IM3 in the aqueous-phase attack of HF on the Ge-O bond of Ge(OH)3-OGe(OH)3 (GeO2 cluster model), 1 further explicit water, etchant at 1 mol/L, associative path; at this point: adduct / B3LYP-D4/C-PCM / Ge-O distance (bond to the leaving group): 2.027 Å / Ge-F distance (new bond): 1.832 Å / angle between the new bond and the bond to the leaving group: 179 degrees